Simulation summary

r2SCAN+U+rVV10 predicts that titanium(III) oxybromide (Pmmn) has an avg. Bader charge (Ti) of 1.97 e, an avg. Bader charge (O) of -1.35 e and an avg. Bader charge (Br) of -0.62 e.

r2SCAN gives Nb4CTe5 (C2/m) an avg. Bader charge (Nb) of 1.29 e, an avg. Bader charge (C) of -1.92 e and an avg. Bader charge (Te) of -0.65 e.

r2SCAN+U gives Ba2MnSnO6 (Fm-3m) an avg. Bader charge (Ba) of 1.57 e, an avg. Bader charge (Mn) of 2.03 e, an avg. Bader charge (Sn) of 2.56 e and an avg. Bader charge (O) of -1.29 e.

r2SCAN+U gives Ba3NiRuSbO9 (P-3m1) an avg. Bader charge (Ba) of 1.61 e, an avg. Bader charge (Ni) of 1.41 e, an avg. Bader charge (Ru) of 2.00 e, an avg. Bader charge (Sb) of 2.97 e and an avg. Bader charge (O) of -1.25 e.

r2SCAN predicts that Mg2NbCo5B2 (P4/mbm) has an avg. Bader charge (Mg) of 1.62 e, an avg. Bader charge (Nb) of 0.88 e, an avg. Bader charge (Co) of -0.61 e and an avg. Bader charge (B) of -0.54 e.

r2SCAN+U predicts that K3WF8 (Cmc21) has an avg. Bader charge (K) of 0.90 e, an avg. Bader charge (W) of 3.18 e and an avg. Bader charge (F) of -0.74 e.

r2SCAN gives pyrochlore gadolinium ruthenate an avg. Bader charge (Gd) of 2.18 e, an avg. Bader charge (Ru) of 1.90 e and an avg. Bader charge (O) of -1.17 e.

r2SCAN+rVV10 gives AlTeSe4 (P2/m) an avg. Bader charge (Al) of 2.23 e, an avg. Bader charge (Te) of 0.92 e and an avg. Bader charge (Se) of -0.79 e.

r2SCAN+rVV10 gives Pb3OSeS (P21/m) an avg. Bader charge (Pb) of 1.07 e, an avg. Bader charge (O) of -1.22 e, an avg. Bader charge (Se) of -0.98 e and an avg. Bader charge (S) of -1.01 e.

r2SCAN+rVV10 predicts that LaMgInSe3 (Cmcm) has an avg. Bader charge (La) of 1.84 e, an avg. Bader charge (Mg) of 1.63 e, an avg. Bader charge (In) of 0.64 e and an avg. Bader charge (Se) of -1.37 e.

r2SCAN gives Sc3Cu2Ge4 (C2/m) an avg. Bader charge (Sc) of 1.53 e, an avg. Bader charge (Cu) of -0.30 e and an avg. Bader charge (Ge) of -0.99 e.

r2SCAN predicts that Ti2InB2 (Cmmm) has an avg. Bader charge (Ti) of 1.35 e, an avg. Bader charge (In) of -0.55 e and an avg. Bader charge (B) of -1.08 e.

r2SCAN+rVV10 predicts that CsPb3Cl7 (C2/m) has an avg. Bader charge (Cs) of 0.87 e, an avg. Bader charge (Pb) of 1.34 e and an avg. Bader charge (Cl) of -0.70 e.

r2SCAN+rVV10 gives Y3SbS (Cmcm) an avg. Bader charge (Y) of 1.36 e, an avg. Bader charge (Sb) of -2.17 e and an avg. Bader charge (S) of -1.92 e.

r2SCAN predicts that Y11Mg9Pt4 (Cmmm) has an avg. Bader charge (Y) of 1.26 e, an avg. Bader charge (Mg) of -0.16 e and an avg. Bader charge (Pt) of -2.97 e.

r2SCAN predicts that Ti2Fe2RhIrGa2 (P-4m2) has an avg. Bader charge (Ti) of 1.46 e, an avg. Bader charge (Fe) of -0.28 e, an avg. Bader charge (Rh) of -1.28 e, an avg. Bader charge (Ir) of -1.68 e and an avg. Bader charge (Ga) of 0.30 e.